Relaxed structures from a DFT study of Ru(Me-amd)2(CO)2 adsorbed on Ru(0001) precovered with 5.0 CH3 per nm²

They can include metastable forms and reference structures, such as a clean host or a free molecule. Learned potentials proposed many of the starting structures, and made any amorphous part.

A slab (C8H24Ru100), relaxed in rev-vdW-DF2 with the first 50 atoms held:
132
Lattice="13.5531 0 0 -6.7765 11.7373 0 0 0 22.5" pbc="T T F"
Ru 0 1.565 6
Ru 2.711 1.565 6
Ru 5.421 1.565 6
Ru 8.132 1.565 6
Ru 10.842 1.565 6
Ru -1.355 3.912 6
Ru 1.355 3.912 6
Ru 4.066 3.912 6
Ru 6.777 3.912 6
Ru 9.487 3.912 6
Ru -2.711 6.26 6
Ru 0 6.26 6
Ru 2.711 6.26 6
Ru 5.421 6.26 6
Ru 8.132 6.26 6
Ru -4.066 8.607 6
Ru -1.355 8.607 6
Ru 1.355 8.607 6
Ru 4.066 8.607 6
Ru 6.776 8.607 6
Ru -5.421 10.955 6
Ru -2.711 10.955 6
Ru 0 10.955 6
Ru 2.711 10.955 6
Ru 5.421 10.955 6
Ru 1.355 0.782 8.138
Ru 4.066 0.782 8.138
Ru 6.777 0.782 8.138
Ru 9.487 0.782 8.138
Ru 12.198 0.782 8.138
Ru 0 3.13 8.138
Ru 2.711 3.13 8.138
Ru 5.421 3.13 8.138
Ru 8.132 3.13 8.138
Ru 10.843 3.13 8.138
Ru -1.355 5.477 8.138
Ru 1.355 5.477 8.138
Ru 4.066 5.477 8.138
Ru 6.777 5.477 8.138
Ru 9.487 5.477 8.138
Ru -2.711 7.825 8.138
Ru 0 7.825 8.138
Ru 2.711 7.825 8.138
Ru 5.421 7.825 8.138
Ru 8.132 7.825 8.138
Ru -4.066 10.172 8.138
Ru -1.355 10.172 8.138
Ru 1.355 10.172 8.138
Ru 4.066 10.172 8.138
Ru 6.777 10.172 8.138
Ru -0.005 1.573 10.274
Ru 2.727 1.566 10.271
Ru 5.415 1.551 10.27
Ru 8.134 1.561 10.255
Ru 10.838 1.559 10.268
Ru -1.352 3.907 10.274
Ru 1.358 3.915 10.254
Ru 4.062 3.907 10.274
Ru 6.785 3.914 10.275
Ru 9.481 3.912 10.273
Ru -2.706 6.264 10.273
Ru 0.009 6.256 10.267
Ru 2.701 6.261 10.273
Ru 5.426 6.264 10.274
Ru 8.131 6.268 10.267
Ru -4.071 8.607 10.254
Ru -1.359 8.599 10.275
Ru 1.357 8.602 10.274
Ru 4.066 8.608 10.253
Ru 6.782 8.597 10.273
Ru -5.415 10.952 10.274
Ru -2.719 10.967 10.271
Ru 0 10.961 10.273
Ru 2.717 10.963 10.273
Ru 5.416 10.955 10.273
Ru 1.346 0.752 12.343
Ru 4.067 0.781 12.332
Ru 12.217 0.762 12.347
Ru 8.135 3.088 12.35
Ru 5.404 3.154 12.342
Ru 10.857 3.163 12.341
Ru 9.516 5.445 12.342
Ru -1.39 5.471 12.342
Ru 4.11 5.453 12.335
Ru 6.757 5.474 12.347
Ru -2.748 7.842 12.348
Ru 0.007 7.845 12.347
Ru 1.319 10.148 12.335
Ru -1.318 10.175 12.343
Ru 6.777 10.217 12.335
Ru 6.786 0.807 12.367
Ru 9.474 0.79 12.364
Ru 2.687 3.123 12.367
Ru 0.036 3.152 12.351
Ru 1.358 5.459 12.365
Ru 2.745 7.824 12.357
Ru 8.149 7.831 12.366
Ru 5.405 7.851 12.358
Ru 4.052 10.144 12.358
Ru -4.045 10.152 12.367
C 8.122 1.574 14.067
C 1.352 3.905 14.065
C -2.708 4.694 14.066
C 5.408 4.695 14.064
C -4.059 8.61 14.065
C 4.064 8.609 14.063
C 0.01 9.403 14.063
C -6.768 11.721 14.064
H 0.914 0.497 14.485
H 12.667 0.512 14.488
H 7.219 1.069 14.503
H 9.02 1.056 14.499
H 8.127 2.616 14.489
H 0.446 3.387 14.483
H 2.24 3.372 14.499
H 5.402 3.655 14.485
H 10.861 3.656 14.493
H 1.352 4.939 14.504
H -1.816 5.225 14.493
H 4.521 5.214 14.512
H 6.315 5.206 14.483
H 9.941 5.198 14.5
H -3.157 8.086 14.485
H 3.172 8.078 14.493
H 4.97 8.101 14.492
H 8.6 8.093 14.504
H 0.002 8.361 14.484
H -4.041 9.647 14.497
H 4.05 9.646 14.493
H -0.884 9.929 14.492
H 0.908 9.911 14.504
H 6.779 10.691 14.508

A slab (C8H24Ru100), relaxed in rev-vdW-DF2 with the first 50 atoms held:
132
Lattice="13.5531 0 0 -6.7765 11.7373 0 0 0 22.5" pbc="T T F"
Ru 0 1.565 6
Ru 2.711 1.565 6
Ru 5.421 1.565 6
Ru 8.132 1.565 6
Ru 10.842 1.565 6
Ru -1.355 3.912 6
Ru 1.355 3.912 6
Ru 4.066 3.912 6
Ru 6.777 3.912 6
Ru 9.487 3.912 6
Ru -2.711 6.26 6
Ru 0 6.26 6
Ru 2.711 6.26 6
Ru 5.421 6.26 6
Ru 8.132 6.26 6
Ru -4.066 8.607 6
Ru -1.355 8.607 6
Ru 1.355 8.607 6
Ru 4.066 8.607 6
Ru 6.776 8.607 6
Ru -5.421 10.955 6
Ru -2.711 10.955 6
Ru 0 10.955 6
Ru 2.711 10.955 6
Ru 5.421 10.955 6
Ru 1.355 0.782 8.138
Ru 4.066 0.782 8.138
Ru 6.777 0.782 8.138
Ru 9.487 0.782 8.138
Ru 12.198 0.782 8.138
Ru 0 3.13 8.138
Ru 2.711 3.13 8.138
Ru 5.421 3.13 8.138
Ru 8.132 3.13 8.138
Ru 10.843 3.13 8.138
Ru -1.355 5.477 8.138
Ru 1.355 5.477 8.138
Ru 4.066 5.477 8.138
Ru 6.777 5.477 8.138
Ru 9.487 5.477 8.138
Ru -2.711 7.825 8.138
Ru 0 7.825 8.138
Ru 2.711 7.825 8.138
Ru 5.421 7.825 8.138
Ru 8.132 7.825 8.138
Ru -4.066 10.172 8.138
Ru -1.355 10.172 8.138
Ru 1.355 10.172 8.138
Ru 4.066 10.172 8.138
Ru 6.777 10.172 8.138
Ru -0.009 1.562 10.284
Ru 2.722 1.563 10.269
Ru 5.416 1.553 10.267
Ru 8.137 1.561 10.256
Ru 10.846 1.555 10.265
Ru -1.351 3.909 10.276
Ru 1.356 3.92 10.259
Ru 4.063 3.908 10.263
Ru 6.788 3.918 10.277
Ru 9.482 3.911 10.27
Ru -2.707 6.263 10.275
Ru 0.01 6.254 10.27
Ru 2.699 6.264 10.276
Ru 5.427 6.265 10.273
Ru 8.129 6.269 10.267
Ru -4.074 8.606 10.259
Ru -1.359 8.596 10.278
Ru 1.361 8.602 10.276
Ru 4.064 8.607 10.254
Ru 6.778 8.602 10.275
Ru -5.421 10.956 10.268
Ru -2.719 10.963 10.27
Ru 0 10.962 10.266
Ru 2.72 10.959 10.278
Ru 5.42 10.96 10.274
Ru 1.338 0.761 12.317
Ru 6.807 0.808 12.35
Ru 12.205 0.766 12.333
Ru 2.671 3.138 12.348
Ru 8.138 3.088 12.348
Ru 5.416 3.168 12.321
Ru 10.864 3.156 12.346
Ru 9.514 5.443 12.342
Ru -1.393 5.473 12.345
Ru 4.107 5.452 12.333
Ru 6.754 5.472 12.349
Ru 0.006 7.847 12.35
Ru -1.313 10.159 12.325
Ru 1.317 10.152 12.334
Ru 6.774 10.211 12.323
Ru 4.057 0.781 12.383
Ru 9.482 0.794 12.367
Ru 0.03 3.118 12.36
Ru 1.356 5.46 12.371
Ru -2.746 7.84 12.35
Ru 2.74 7.825 12.363
Ru 8.143 7.838 12.368
Ru 5.41 7.858 12.36
Ru -4.084 10.147 12.356
Ru 4.084 10.163 12.37
C 8.121 1.578 14.072
C 1.346 3.899 14.069
C -2.705 4.689 14.062
C 5.414 4.691 14.062
C -4.05 8.607 14.067
C 4.062 8.609 14.055
C 0.004 9.401 14.066
C 3.952 0.786 14.534
H 7.221 1.074 14.511
H 9.019 1.064 14.505
H 8.126 2.621 14.492
H 0.441 3.379 14.487
H 2.228 3.38 14.522
H 5.427 3.659 14.495
H 10.872 3.65 14.488
H 1.338 4.94 14.494
H -1.815 5.223 14.49
H 4.519 5.205 14.503
H 6.313 5.22 14.482
H 9.944 5.189 14.499
H -3.136 8.075 14.46
H 3.159 8.075 14.467
H 4.958 8.094 14.496
H 8.622 8.082 14.519
H 0.014 8.36 14.487
H -4.032 9.632 14.517
H 4.052 9.641 14.497
H -0.889 9.91 14.508
H 0.903 9.918 14.495
H 2.957 0.461 14.881
H 4.139 1.796 14.931
H 4.708 0.104 14.956

A slab (C8H24Ru100), relaxed in rev-vdW-DF2 with the first 50 atoms held:
132
Lattice="13.5531 0 0 -6.7765 11.7373 0 0 0 22.5" pbc="T T F"
Ru 0 1.565 6
Ru 2.711 1.565 6
Ru 5.421 1.565 6
Ru 8.132 1.565 6
Ru 10.842 1.565 6
Ru -1.355 3.912 6
Ru 1.355 3.912 6
Ru 4.066 3.912 6
Ru 6.777 3.912 6
Ru 9.487 3.912 6
Ru -2.711 6.26 6
Ru 0 6.26 6
Ru 2.711 6.26 6
Ru 5.421 6.26 6
Ru 8.132 6.26 6
Ru -4.066 8.607 6
Ru -1.355 8.607 6
Ru 1.355 8.607 6
Ru 4.066 8.607 6
Ru 6.776 8.607 6
Ru -5.421 10.955 6
Ru -2.711 10.955 6
Ru 0 10.955 6
Ru 2.711 10.955 6
Ru 5.421 10.955 6
Ru 1.355 0.782 8.138
Ru 4.066 0.782 8.138
Ru 6.777 0.782 8.138
Ru 9.487 0.782 8.138
Ru 12.198 0.782 8.138
Ru 0 3.13 8.138
Ru 2.711 3.13 8.138
Ru 5.421 3.13 8.138
Ru 8.132 3.13 8.138
Ru 10.843 3.13 8.138
Ru -1.355 5.477 8.138
Ru 1.355 5.477 8.138
Ru 4.066 5.477 8.138
Ru 6.777 5.477 8.138
Ru 9.487 5.477 8.138
Ru -2.711 7.825 8.138
Ru 0 7.825 8.138
Ru 2.711 7.825 8.138
Ru 5.421 7.825 8.138
Ru 8.132 7.825 8.138
Ru -4.066 10.172 8.138
Ru -1.355 10.172 8.138
Ru 1.355 10.172 8.138
Ru 4.066 10.172 8.138
Ru 6.777 10.172 8.138
Ru 2.714 10.955 10.248
Ru 0.004 1.57 10.266
Ru 2.71 1.574 10.259
Ru 5.422 1.565 10.26
Ru 8.145 1.565 10.271
Ru 10.837 1.567 10.273
Ru -1.35 3.923 10.28
Ru 1.365 3.902 10.268
Ru 4.053 3.904 10.273
Ru 6.78 3.923 10.272
Ru 9.49 3.923 10.27
Ru -2.712 6.263 10.251
Ru -0.009 6.259 10.271
Ru 2.716 6.261 10.272
Ru 5.417 6.261 10.285
Ru 8.131 6.256 10.278
Ru -4.063 8.6 10.277
Ru -1.369 8.62 10.266
Ru 1.359 8.616 10.274
Ru 4.071 8.606 10.275
Ru 6.779 8.607 10.255
Ru -0.006 10.945 10.268
Ru -5.432 10.954 10.275
Ru -2.695 10.953 10.273
Ru 5.427 10.951 10.272
Ru 1.402 0.767 12.346
Ru 4.043 0.757 12.345
Ru 6.763 0.804 12.334
Ru 12.219 0.817 12.34
Ru 5.484 3.111 12.334
Ru 8.118 3.133 12.346
Ru 10.875 3.099 12.342
Ru 1.321 5.515 12.32
Ru 6.785 5.48 12.324
Ru 0.034 7.842 12.343
Ru 2.688 7.797 12.346
Ru -4.036 10.207 12.338
Ru -1.331 10.156 12.331
Ru 9.495 0.743 12.354
Ru -0.019 3.118 12.351
Ru 2.734 3.192 12.385
Ru 4.09 5.432 12.366
Ru -1.389 5.502 12.354
Ru 9.484 5.494 12.37
Ru -2.712 7.818 12.366
Ru 5.44 7.833 12.367
Ru 8.099 7.837 12.364
Ru 1.363 10.201 12.361
Ru 4.035 10.189 12.35
Ru 6.755 10.15 12.359
C 2.725 0.018 14.05
C -1.337 2.34 14.06
C 6.787 2.339 14.06
C -2.714 6.267 14.051
C 1.333 7.099 14.065
C 6.775 8.631 14.058
C 2.703 10.957 14.062
C 3.241 4.119 14.271
H 3.829 5.099 14.361
H 9.487 0.263 14.483
H 1.821 0.541 14.469
H 3.618 0.539 14.49
H 6.797 1.286 14.456
H 12.232 1.307 14.498
H 7.722 2.828 14.452
H -0.438 2.869 14.482
H 11.315 2.852 14.492
H -1.802 5.741 14.455
H 9.953 5.745 14.501
H 1.275 6.087 14.524
H -2.696 7.3 14.493
H 2.262 7.584 14.475
H 0.471 7.682 14.487
H 5.881 8.114 14.499
H 7.678 8.115 14.485
H 6.774 9.674 14.482
H 3.598 10.439 14.498
H 1.798 10.455 14.498
H -4.048 10.721 14.487
H 5.941 2.854 14.569
H 3.849 3.395 14.836
H 2.312 4.313 14.827

A slab (C8H24Ru100), relaxed in rev-vdW-DF2 with the first 50 atoms held:
132
Lattice="13.5531 0 0 -6.7765 11.7373 0 0 0 22.5" pbc="T T F"
Ru 0 1.565 6
Ru 2.711 1.565 6
Ru 5.421 1.565 6
Ru 8.132 1.565 6
Ru 10.842 1.565 6
Ru -1.355 3.912 6
Ru 1.355 3.912 6
Ru 4.066 3.912 6
Ru 6.777 3.912 6
Ru 9.487 3.912 6
Ru -2.711 6.26 6
Ru 0 6.26 6
Ru 2.711 6.26 6
Ru 5.421 6.26 6
Ru 8.132 6.26 6
Ru -4.066 8.607 6
Ru -1.355 8.607 6
Ru 1.355 8.607 6
Ru 4.066 8.607 6
Ru 6.776 8.607 6
Ru -5.421 10.955 6
Ru -2.711 10.955 6
Ru 0 10.955 6
Ru 2.711 10.955 6
Ru 5.421 10.955 6
Ru 1.355 0.782 8.138
Ru 4.066 0.782 8.138
Ru 6.777 0.782 8.138
Ru 9.487 0.782 8.138
Ru 12.198 0.782 8.138
Ru 0 3.13 8.138
Ru 2.711 3.13 8.138
Ru 5.421 3.13 8.138
Ru 8.132 3.13 8.138
Ru 10.843 3.13 8.138
Ru -1.355 5.477 8.138
Ru 1.355 5.477 8.138
Ru 4.066 5.477 8.138
Ru 6.777 5.477 8.138
Ru 9.487 5.477 8.138
Ru -2.711 7.825 8.138
Ru 0 7.825 8.138
Ru 2.711 7.825 8.138
Ru 5.421 7.825 8.138
Ru 8.132 7.825 8.138
Ru -4.066 10.172 8.138
Ru -1.355 10.172 8.138
Ru 1.355 10.172 8.138
Ru 4.066 10.172 8.138
Ru 6.777 10.172 8.138
Ru -0.008 1.572 10.274
Ru 2.718 1.568 10.259
Ru 5.411 1.553 10.271
Ru 8.137 1.557 10.288
Ru 10.832 1.557 10.266
Ru -1.352 3.906 10.273
Ru 1.359 3.918 10.255
Ru 4.061 3.906 10.267
Ru 6.79 3.911 10.274
Ru 9.481 3.907 10.277
Ru -2.704 6.259 10.272
Ru 0.011 6.252 10.266
Ru 2.7 6.265 10.273
Ru 5.427 6.269 10.269
Ru 8.134 6.269 10.266
Ru -4.069 8.605 10.255
Ru -1.352 8.591 10.275
Ru 1.361 8.602 10.276
Ru 4.068 8.607 10.252
Ru 6.78 8.597 10.273
Ru -5.414 10.956 10.27
Ru -2.719 10.968 10.276
Ru 0.007 10.961 10.272
Ru 2.715 10.967 10.272
Ru 5.415 10.956 10.277
Ru 1.345 0.752 12.334
Ru 9.492 0.788 12.341
Ru 8.143 3.093 12.328
Ru 0.04 3.151 12.347
Ru 5.439 3.186 12.328
Ru 9.515 5.436 12.347
Ru -1.388 5.468 12.341
Ru 4.104 5.46 12.329
Ru 6.762 5.474 12.345
Ru -2.748 7.838 12.35
Ru 0.013 7.837 12.349
Ru -1.316 10.128 12.312
Ru 1.328 10.17 12.348
Ru 6.781 10.218 12.334
Ru 4.12 0.781 12.386
Ru 6.751 0.821 12.38
Ru 12.216 0.762 12.353
Ru 2.682 3.138 12.355
Ru 10.827 3.146 12.356
Ru 1.362 5.452 12.369
Ru 2.745 7.827 12.356
Ru 8.155 7.835 12.361
Ru 5.409 7.855 12.359
Ru -4.054 10.136 12.357
Ru 4.046 10.154 12.365
C 1.351 3.897 14.07
C -2.713 4.697 14.066
C 5.428 4.726 14.062
C -4.05 8.611 14.074
C 4.061 8.614 14.058
C 0.028 9.355 14.065
C -6.761 11.724 14.063
C 5.192 0.765 14.271
H 6.336 0.777 14.367
H 0.917 0.509 14.483
H 12.67 0.515 14.481
H 0.446 3.37 14.48
H 2.24 3.356 14.496
H 10.85 3.659 14.493
H 1.351 4.921 14.524
H -1.806 5.221 14.474
H 9.953 5.209 14.521
H 4.523 5.26 14.462
H 6.315 5.286 14.469
H -3.155 8.093 14.509
H 3.17 8.082 14.49
H 4.968 8.109 14.489
H 8.602 8.103 14.51
H 0.093 8.306 14.468
H -4.041 9.654 14.492
H 4.044 9.653 14.489
H 0.926 9.899 14.47
H 6.791 10.7 14.516
H 5.446 3.726 14.552
H -0.859 9.814 14.552
H 4.873 1.657 14.831
H -1.89 11.604 14.829

A slab (C18H42N4O2Ru101), relaxed in rev-vdW-DF2 with the first 50 atoms held:
167
Lattice="13.5531 0 0 -6.7765 11.7373 0 0 0 27.5" pbc="T T F"
Ru 0 1.565 6
Ru 2.711 1.565 6
Ru 5.421 1.565 6
Ru 8.132 1.565 6
Ru 10.842 1.565 6
Ru -1.355 3.912 6
Ru 1.355 3.912 6
Ru 4.066 3.912 6
Ru 6.777 3.912 6
Ru 9.487 3.912 6
Ru -2.711 6.26 6
Ru 0 6.26 6
Ru 2.711 6.26 6
Ru 5.421 6.26 6
Ru 8.132 6.26 6
Ru -4.066 8.607 6
Ru -1.355 8.607 6
Ru 1.355 8.607 6
Ru 4.066 8.607 6
Ru 6.776 8.607 6
Ru -5.421 10.955 6
Ru -2.711 10.955 6
Ru 0 10.955 6
Ru 2.711 10.955 6
Ru 5.421 10.955 6
Ru 1.355 0.782 8.138
Ru 4.066 0.782 8.138
Ru 6.777 0.782 8.138
Ru 9.487 0.782 8.138
Ru 12.198 0.782 8.138
Ru 0 3.13 8.138
Ru 2.711 3.13 8.138
Ru 5.421 3.13 8.138
Ru 8.132 3.13 8.138
Ru 10.843 3.13 8.138
Ru -1.355 5.477 8.138
Ru 1.355 5.477 8.138
Ru 4.066 5.477 8.138
Ru 6.777 5.477 8.138
Ru 9.487 5.477 8.138
Ru -2.711 7.825 8.138
Ru 0 7.825 8.138
Ru 2.711 7.825 8.138
Ru 5.421 7.825 8.138
Ru 8.132 7.825 8.138
Ru -4.066 10.172 8.138
Ru -1.355 10.172 8.138
Ru 1.355 10.172 8.138
Ru 4.066 10.172 8.138
Ru 6.777 10.172 8.138
Ru -1.356 3.914 10.248
Ru 5.433 1.55 10.262
Ru 0.013 1.562 10.261
Ru 2.7 1.551 10.262
Ru 8.123 1.569 10.264
Ru 10.837 1.572 10.267
Ru 1.35 3.919 10.255
Ru 4.066 3.922 10.262
Ru 6.792 3.901 10.259
Ru 9.479 3.926 10.292
Ru -2.723 6.253 10.294
Ru -0.009 6.258 10.276
Ru 2.699 6.261 10.276
Ru 5.44 6.274 10.277
Ru 8.134 6.253 10.269
Ru -4.063 8.6 10.267
Ru -1.351 8.6 10.275
Ru 1.359 8.606 10.253
Ru 4.091 8.584 10.311
Ru 6.771 8.585 10.277
Ru -5.426 10.966 10.263
Ru -2.707 10.96 10.251
Ru 0.005 10.97 10.262
Ru 2.702 10.951 10.262
Ru 5.418 10.95 10.262
Ru 4.063 0.833 12.332
Ru 9.521 0.776 12.329
Ru 12.158 0.768 12.309
Ru -0.019 3.139 12.323
Ru 2.731 3.102 12.299
Ru 5.415 3.086 12.307
Ru 8.138 3.126 12.323
Ru 10.851 3.141 12.334
Ru 4.01 5.459 12.338
Ru 0.029 7.828 12.35
Ru -2.701 7.862 12.343
Ru 1.34 10.129 12.334
Ru -4.019 10.178 12.314
Ru -1.389 10.171 12.319
Ru 4.057 10.21 12.332
Ru 6.786 10.212 12.327
Ru 1.338 0.786 12.383
Ru 6.814 0.763 12.398
Ru -1.361 5.448 12.35
Ru 6.783 5.417 12.396
Ru 1.335 5.463 12.39
Ru 2.678 7.847 12.355
Ru 8.161 7.812 12.389
Ru 9.44 5.51 12.457
Ru 5.41 7.817 12.533
C 6.938 8.632 13.841
C 5.355 6.036 13.876
C 4.08 2.362 14.021
C -1.33 3.761 14.033
C -2.683 9.493 14.05
C 10.845 0.04 14.064
C 1.313 8.643 14.072
H 3.221 2.938 14.447
H 5.001 2.886 14.393
H -0.423 3.241 14.438
H 11.351 3.179 14.432
O 6.954 9.766 14.424
H 11.754 0.523 14.499
H 9.964 0.555 14.52
C 6.954 0.668 14.548
C 1.243 0.842 14.533
H 4.072 1.359 14.513
H -1.349 4.767 14.5
O 4.366 5.493 14.453
H 0.407 8.099 14.461
H 2.197 8.104 14.499
H -2.682 8.452 14.453
H 1.295 9.653 14.544
H -3.594 9.995 14.468
H -1.797 10.007 14.502
H 4.066 10.727 14.456
C 1.369 5.407 14.551
N 8.953 5.66 14.636
H 8.259 3.668 14.708
Ru 7.02 6.811 14.755
H 7.776 0.031 14.91
H 2.07 0.233 14.935
H 0.304 0.415 14.908
H 7.121 1.682 14.946
H 1.351 1.869 14.915
H 1.483 4.378 14.926
H 2.219 5.994 14.918
H 6.012 0.282 14.97
H 0.436 5.824 14.96
H 9.912 3.88 15.331
C 8.915 4.337 15.293
H -1.896 6.591 15.257
H 4.173 8.763 15.344
C 9.542 6.586 15.545
H 6.411 3.574 15.779
N 8.674 7.482 15.868
C -2.623 6.442 16.075
N 5.729 7.63 16.175
C 4.853 8.772 16.219
H 5.431 9.705 16.173
H 8.523 4.42 16.32
H -5.17 9.487 16.312
N 6.37 5.559 16.428
H -2.461 5.43 16.477
C 6.06 4.156 16.64
H 4.979 3.968 16.735
C 5.516 6.495 16.837
C -4.727 8.594 16.776
H -2.414 7.168 16.87
H -3.676 8.796 17.028
H 4.242 8.772 17.133
H 3.485 6.028 17.319
H 6.573 3.752 17.533
H 8.262 8.38 17.697
C 4.425 6.275 17.841
H 4.251 7.172 18.448
H 4.674 5.444 18.512

A slab (C18H42N4O2Ru101), relaxed in rev-vdW-DF2 with the first 50 atoms held:
167
Lattice="13.5531 0 0 -6.7765 11.7373 0 0 0 27.5" pbc="T T F"
Ru 0 1.565 6
Ru 2.711 1.565 6
Ru 5.421 1.565 6
Ru 8.132 1.565 6
Ru 10.842 1.565 6
Ru -1.355 3.912 6
Ru 1.355 3.912 6
Ru 4.066 3.912 6
Ru 6.777 3.912 6
Ru 9.487 3.912 6
Ru -2.711 6.26 6
Ru 0 6.26 6
Ru 2.711 6.26 6
Ru 5.421 6.26 6
Ru 8.132 6.26 6
Ru -4.066 8.607 6
Ru -1.355 8.607 6
Ru 1.355 8.607 6
Ru 4.066 8.607 6
Ru 6.776 8.607 6
Ru -5.421 10.955 6
Ru -2.711 10.955 6
Ru 0 10.955 6
Ru 2.711 10.955 6
Ru 5.421 10.955 6
Ru 1.355 0.782 8.138
Ru 4.066 0.782 8.138
Ru 6.777 0.782 8.138
Ru 9.487 0.782 8.138
Ru 12.198 0.782 8.138
Ru 0 3.13 8.138
Ru 2.711 3.13 8.138
Ru 5.421 3.13 8.138
Ru 8.132 3.13 8.138
Ru 10.843 3.13 8.138
Ru -1.355 5.477 8.138
Ru 1.355 5.477 8.138
Ru 4.066 5.477 8.138
Ru 6.777 5.477 8.138
Ru 9.487 5.477 8.138
Ru -2.711 7.825 8.138
Ru 0 7.825 8.138
Ru 2.711 7.825 8.138
Ru 5.421 7.825 8.138
Ru 8.132 7.825 8.138
Ru -4.066 10.172 8.138
Ru -1.355 10.172 8.138
Ru 1.355 10.172 8.138
Ru 4.066 10.172 8.138
Ru 6.777 10.172 8.138
Ru -1.357 3.914 10.248
Ru 5.433 1.55 10.262
Ru 0.013 1.562 10.261
Ru 2.7 1.551 10.262
Ru 8.123 1.569 10.264
Ru 10.837 1.572 10.267
Ru 1.35 3.919 10.255
Ru 4.066 3.922 10.262
Ru 6.792 3.901 10.259
Ru 9.479 3.926 10.292
Ru -2.722 6.253 10.295
Ru -0.009 6.258 10.276
Ru 2.699 6.261 10.276
Ru 5.44 6.274 10.277
Ru 8.134 6.253 10.269
Ru -4.063 8.6 10.267
Ru -1.351 8.601 10.275
Ru 1.359 8.606 10.253
Ru 4.091 8.584 10.311
Ru 6.771 8.585 10.277
Ru -5.426 10.966 10.263
Ru -2.707 10.96 10.251
Ru 0.006 10.971 10.262
Ru 2.702 10.951 10.262
Ru 5.418 10.95 10.262
Ru 4.063 0.833 12.332
Ru 9.521 0.776 12.329
Ru 12.158 0.768 12.309
Ru -0.019 3.139 12.323
Ru 2.732 3.102 12.299
Ru 5.416 3.086 12.307
Ru 8.138 3.127 12.323
Ru 10.851 3.141 12.335
Ru 4.01 5.459 12.338
Ru 0.029 7.828 12.349
Ru -2.701 7.863 12.343
Ru 1.34 10.129 12.334
Ru -4.019 10.178 12.314
Ru -1.389 10.171 12.319
Ru 4.057 10.21 12.332
Ru 6.786 10.212 12.326
Ru 1.338 0.786 12.383
Ru 6.815 0.763 12.398
Ru -1.361 5.447 12.351
Ru 6.784 5.416 12.397
Ru 1.335 5.463 12.39
Ru 2.678 7.847 12.355
Ru 8.16 7.812 12.389
Ru 9.44 5.511 12.458
Ru 5.41 7.817 12.533
C 6.937 8.632 13.842
C 5.355 6.036 13.875
C 4.081 2.362 14.021
C -1.331 3.758 14.033
C -2.683 9.495 14.049
C 10.845 0.038 14.064
C 1.312 8.642 14.072
H 3.223 2.939 14.447
H 5.003 2.885 14.393
H -0.424 3.236 14.438
H 11.349 3.176 14.432
O 6.954 9.766 14.424
H 11.753 0.521 14.5
H 9.963 0.553 14.52
C 6.958 0.67 14.548
C 1.244 0.842 14.533
H 4.073 1.359 14.513
H -1.349 4.763 14.503
O 4.366 5.493 14.453
H 0.405 8.098 14.459
H 2.195 8.102 14.498
H -2.68 8.454 14.453
H 1.294 9.651 14.546
H -3.592 9.997 14.469
H -1.796 10.009 14.501
H 4.066 10.725 14.455
C 1.369 5.405 14.551
N 8.955 5.667 14.636
H 8.271 3.671 14.712
Ru 7.02 6.811 14.756
H 7.773 0.025 14.909
H 2.072 0.236 14.936
H 0.305 0.415 14.908
H 7.135 1.682 14.945
H 1.35 1.87 14.915
H 1.481 4.376 14.925
H 2.219 5.992 14.918
H 6.012 0.294 14.971
H 0.437 5.824 14.96
H -1.899 6.577 15.243
H 9.921 3.895 15.342
C 8.921 4.346 15.298
H 4.151 8.75 15.366
C 9.542 6.596 15.544
H 6.421 3.57 15.783
N 8.671 7.487 15.871
C -2.62 6.455 16.07
N 5.728 7.629 16.176
C 4.851 8.77 16.224
H 5.427 9.702 16.156
H 8.525 4.431 16.322
H -5.161 9.497 16.304
N 6.37 5.558 16.427
H -2.463 5.454 16.498
C 6.062 4.154 16.64
H 4.98 3.963 16.727
C 5.515 6.492 16.837
H -2.4 7.201 16.843
C -4.735 8.6 16.777
H -3.687 8.793 17.048
H 4.26 8.781 17.153
H 3.481 6.036 17.317
H 6.568 3.754 17.538
H 8.234 8.394 17.688
C 4.424 6.271 17.84
H 4.668 5.434 18.504
H 4.256 7.164 18.454
